First-principles data

formula & case & method & remark & result \\
\hline
bare, unpassivated amorphous Al$_{2}$O$_{3}$ & surface O atom (bonded to H and 2 Al; donating an H bond to O; level with the adsorbate-free surface's top heavy atom) beside reacted acetic acid (split into C2H3O2 (on Al) and H (on O)), adsorbed at an areal density of 0.90/nm² & r²SCAN ΔSCF on r²SCAN+rVV10 geometries & one small patch, and a learned potential made the glass; other products may be lower & binding energy E$_{b}$ of the oxygen 1s level with respect to the vacuum level of the surface without adsorbates (calibrated to one measured line) 537.83 eV; O 1s BE shift from the substrate signal 0.96 eV; O 1s core-level shift excluding final-state screening, relative to the same line of the substrate 0.40 eV; relaxation contribution to the O 1s chemical shift with respect to the substrate peak 0.56 eV \\
bare Pd(111) & O atom (in C6H5CoO; bonded to C) of the adsorbed product of the step CoCp(CO)2 → Co(C5H5)(CO)* + CO*, coverage 0.95 per nm² & r²SCAN ΔSCF on r²SCAN+rVV10 geometries & not checked against measurements; may be in another magnetic state; the product may have lower forms & ΔE$_{B}$(O 1s) + Φ(adsorbate-free surface), relative to gaseous (C5H5)Co(CO)2, O bonded to C -2.60 eV; initial-state part of the O 1s shift (relative to O bonded to C in gaseous CoCp(CO)2, after adding the adsorbate-free surface's work function) 0.29 eV; final-state (screening) part of the O 1s shift (relative to O bonded to C in gaseous CoCp(CO)2, after adding the adsorbate-free surface's work function) -2.89 eV \\
B interstitial near the amorphous Al$_{2}$O$_{3}$/amorphous InGa$_{3}$Zn$_{2}$O$_{8}$ interface & 1.4 Å into the amorphous InGa3Zn2O8 from interface 2, bonded to 4 O at charge +3, bonded to 1 Ga + 2 O at charge +1 & HSE06 & one site in one model; this method missed its lab check & isotropic HFCC (11B) of the atom with the largest spin population, charge state +2 249.7 MHz \\
alpha-gallium nitride & gallium-site ruthenium, charge -1, spin 2, about Cs symmetry, nucleus: N with 3 Ga at 1.90 Å and 1 Ru at 2.13 Å, 2.13 Å from the atom with the most spin & HSE06 & the ground state is unsure & ¹⁴N A-tensor eigenvalue of smallest magnitude 2.85 MHz; ¹⁴N principal hyperfine coupling constant (middle by magnitude) 3.83 MHz; largest-magnitude principal component of the nitrogen-14 hyperfine interaction 5.26 MHz; part of the ¹⁴N hyperfine constant a$_{iso}$ due to core-electron spin polarization -1.36 MHz \\